[r²SCAN] AuBiCs2 (space group No. 63), neutral Bi-on-Au antisite (Bi_Au), 32-atom host supercell: calculated largest gap near E_F = 0.604 eV, calculated electronic gap between occupied and empty levels = 0.604 eV
[WC] Lu2Te3 (space group Fddd), (001) surface, 12.6 Å film: ionisation energy = 4.88 eV
[rVV10] V2Sn2S5Se3 (space group Pm), Cl substituting for Se (site 2 of 3), 1 in 6: energy of substitution = -1.43 eV
[HSE12s] Al2As3Ga6N5 (space group No. 1): density of states within about 0.4 eV of the Fermi energy = 0.026 states/eV per atom
[HSE] Zn2CdHgTe3Se (space group Cm): formation energy = -0.55 eV per atom
[LMBJ] H6Na2O6Pt (space group No. 147), Sr replacing Na (Sr_Na), 25% Sr doping: total spin moment per cell = 1 Bohr magnetons, maximum spin magnetic moment on a single atom = 0.641 Bohr magnetons
[HSE] avogadrite (BF4K), (001)-oriented surface, 10.5 Å slab: calculated smallest direct gap = 9.570 eV
[r2SCAN+rVV10] CrMg6NiO8 (space group No. 123), neutral vacancy on the O sublattice (V_O) (next to 2 Cr and 4 Mg), 32-atom supercell, referenced to the pure elements: formation enthalpy = 6.16 eV
[r²SCAN] Hf4AlC3 (space group P63/mmc), neutral C vacancy (site 1 of 2), 48-atom cell: density of states within about 0.4 eV of the Fermi energy = 0.248 states/eV per atom
[PBEsol+D3] BiIO3Te (space group No. 14), neutral vacancy on the O sublattice (V_O) (site 1 of 3), 24-atom host supercell: calculated largest gap near E_F = 1.687 eV, calculated electronic gap between occupied and empty levels = 1.687 eV
[GGA-PBEsol] MnSn2Te4 (space group No. 12), (100)-oriented surface, 20.3 Å slab: specific surface energy = 0.36 J m-2
[GGA-PBEsol] CaClInO2 (space group No. 12), (100)-oriented surface, 5.4 Å slab: ionisation energy = 6.63 eV
[rev-vdW-DF2] At2Br (space group No. 5) (remark: doubtful: it includes the strain energy of another functional's geometry): formation energy = -0.38 eV per atom
[TM] CrIr3 (space group No. 59), (001)-oriented surface, 9.3 Å slab: density of states within about 0.2 eV of the Fermi energy = 1.363 states/eV per atom
[rVV10] Pd2S3 (space group No. 59): density of states within about 0.4 eV of the Fermi energy = 0.196 states/eV per atom
[r²SCAN] EuIn4, (110)-oriented film, about 9 Å thick, with thallium in place of the outermost indium: total magnetic moment per atom = 1.43 μ_B/atom
[PET-OMat-S (machine-learned potential)] Pd5Te (space group No. 12), (110)-oriented surface, 9.2 Å slab: specific surface energy = 0.94 J m-2
[GGA-PBEsol] Y3MoC3 (space group Cmcm), neutral Mo vacancy, 28-atom cell, from the pure elements: formation enthalpy = 5.40 eV
[PBEsol+U] O3SnTi (space group No. 11), (010)-oriented surface, 3.7 Å slab: ionisation energy = 5.84 eV
[GGA-PBEsol] FePt2Ta (space group No. 139), (100)-oriented surface, 5.7 Å slab: density of states within about 0.2 eV of the Fermi energy = 1.021 states/eV per atom, spin polarization near the Fermi level = -17.04 %, maximum spin magnetic moment on a single atom = 2.996 Bohr magnetons
[r²SCAN] stibnite (S3Sb2), Be replacing Sb (Be_Sb) (5-fold site), on 1 of 16 sublattice sites (remark: doubtful: it includes the strain energy of another functional's geometry): energy of substitution = 0.06 eV
[OFR2] Au3In (space group No. 59), (001)-oriented surface, 20.5 Å slab: density of states within about 0.2 eV of the Fermi energy = 0.299 states/eV per atom
[HSE] GeHfN2O (space group No. 9), (010)-oriented surface, 6.2 Å slab (remark: doubtful: the cells may differ in a second way, such as a distortion that only some of them made, so their differences needn't come from the stated change): ionisation energy = 6.29 eV
[PET-OMat-S (machine-learned potential)] InGa5P2As4 (space group Pmm2), Sn substituting for Ga (site 1 of 5), 1 in 10: energy of substitution = 1.11 eV
[DFT-LDA] AlZn3 (space group No. 123), neutral vacancy on the Zn sublattice (V_Zn) (next to 4 Al and 8 Zn), 32-atom host supercell (remark: doubtful): density of states within about 0.4 eV of the Fermi energy = 0.283 states/eV per atom
[HSE06@PBE] BiISe (space group No. 62), (010)-oriented surface, 8.5 Å slab: calculated E_g = 2.67 eV [expt.: bulk BiISe (Pnma): optical gap 1.28 eV (optical absorption)]
[r2SCAN+rVV10] Cr3V5 (space group No. 123), (110)-oriented surface, 6.1 Å slab (remark: doubtful: it includes the strain energy of another functional's geometry): specific surface energy = 3.35 J m-2
[PBEsol+SOC] B2 AlCo, Ge replacing Co (Ge_Co), on 1 of 16 sublattice sites: density of states within about 0.4 eV of the Fermi energy = 0.554 states/eV per atom, total spin moment per cell = 1.522 Bohr magnetons, maximum spin magnetic moment on a single atom = 0.164 Bohr magnetons, maximum absolute site-resolved orbital moment m_orb = 0.008 Bohr magnetons
[AM05] As3Cd2SbSn2 (space group No. 5), neutral Sn-on-Sb antisite (Sn_Sb), 32-atom supercell, referenced to the pure elements (remark: doubtful: it includes the strain energy of another functional's geometry): formation enthalpy = 0.65 eV
[HSE] AuPt (space group No. 194), (10-10)-oriented surface, 12.1 Å slab: calculated E_g = 0.00 eV [expt.: bulk Au0.5Pt0.5 (alloy): band gap 0 eV (metallic, no gap)]
[r2SCAN+rVV10] Al2SiZr (space group No. 139): density of states within about 0.2 eV of the Fermi energy = 0.391 states/eV per atom, Fermi velocity averaged over the Fermi surface = 5.509 10⁵ m/s
[DFT-LDA] zinc blende BeSe (space group No. 216), Ge replacing Se (Ge_Se), on 1 of 27 sublattice sites: total spin moment per cell = 2 Bohr magnetons, maximum spin magnetic moment on a single atom = 0.276 Bohr magnetons